First-principles data

Zr2NbCo4Ge4 (space group Imm2) / SG4 / DOS within ~0.4 eV of EF 0.717 states/eV per atom
Mg1 Mn2 Te4 (space group I41/amd) / DFT-r2SCAN / unit-cell edge length a 8.320 Å / length of lattice vector c 11.77 Å
Ga1 Si3 W2 (space group P4mm) / DFT (LDA) / DOS within ~0.4 eV of EF 0.323 states/eV per atom
Sn7 Ti10 (space group P-31m), Mo dopant on a Ti site (Mo_{Ti}) (14-fold site), 1/20 substitution / SG4 / substitution energy 0.7 eV